[r²SCAN+U+rVV10 shifted to the HSE06 gap] orthorhombic MnCl₂·H₂O [Pnma, #62]: refractive index at 589 nm for light polarized along a = 1.74, n (E ∥ b, λ = 589 nm) = 1.73, c-axis refractive index at 589 nm = 1.72
[r²SCAN] orthorhombic LaYIn₄ [Imm2, #44]: net magnetization = 0.08 Bohr magnetons per atom
[HSE] rhombohedral C₁₂H₁₂CrO₆ [R3c, #161]: theoretical minimum direct energy gap = 4.58 eV, theoretical SOC-corrected band gap = 4.57 eV
[r²SCAN] cubic MgTiCoIr [F4̄3m, #216]: E_form = -0.52 eV/atom
[r²SCAN] tetragonal Pd₁₂PtCu₃ [P4/mmm, #123]: average Bader charge of Pd = -0.06 e, average Bader charge of Pt = -0.21 e, average Bader charge of Cu = 0.31 e
[r²SCAN] tetragonal SrAg₃In₄ [P4/mmm, #123]: average Bader charge of Sr = 1.43 e, average Bader charge of Ag = -0.69 e, average Bader charge of In = 0.16 e
[r²SCAN] hexagonal La₂Zn₆Ga₃ [P6̄2m, #189]: elastic shear modulus = 33.7 GPa, Young's modulus E = 87.8 GPa, Poisson's ratio = 0.30, ρ_calc = 6.79 g/cc, bulk modulus of elasticity = 73.8 GPa, universal elastic anisotropy index = 0.05
[r²SCAN+rVV10] monoclinic SrBiAuTe₃ [P2₁/m, #11]: theoretical minimum direct energy gap = 0.85 eV, theoretical SOC-corrected band gap = 0.07 eV
[r²SCAN] SrScPt2In [I-4m2]: CIE L* = 72, CIELAB a* (+ red, − green) = 5, b* (CIELAB color) = 5, C*_ab = 7
[r²SCAN] orthorhombic La₃Mg₂Ga [Cmmm, #65] (remark: metallic, and in good metals electrons carry most of the heat): electron thermal conductivity k_e at room temperature (WF law) = 4.6 W m⁻¹ K⁻¹, bulk-to-shear modulus ratio = 1.78, compressional wave velocity = 3.72 km/s, S-wave velocity V_S = 2.10 km/s, average sound speed v_avg = 2.34 km/s, Θ_D = 225 K, κ_L,min = 0.46 W m⁻¹ K⁻¹
[r²SCAN] tetragonal ReAlGe [I4mm, #107]: distance to the convex hull = 0.0 meV/atom, crystal binding energy relative to isolated atoms = 5.27 eV/atom, ρ_calc = 11.12 g/cc, DFT+SOC formation energy = -0.230 eV/atom
[r²SCAN] MnCrN2 [I-42d]: DOS at E_F = 0.14 per eV per atom